Calculated properties

crystal & symmetry & method & computed smallest valence-to-conduction band separation at the same k-point [eV] & mass per unit volume [g/cm3] & decomposition energy ΔE_d (compound minus competing phases) [meV per atom] \\
\hline
BaSrHfZrO6 & F-43m, cubic & PBE0 & 5.77 & 6.83 & 25 \\